{"compound": "FeTa2O6", "space_group": "C2/m", "system": "(010) surface, 7.5 Å film", "method": "DFT (PBEsol)", "surface energy [J/m2]": 0.9}
{"compound": "Pb2Sn2SSe3", "space_group": "P4mm", "system": "(110) surface, 14.9 Å film", "method": "DFT-LDA", "remark": "doubtful: it includes the strain energy of another functional's geometry", "surface energy [J/m2]": 0.4}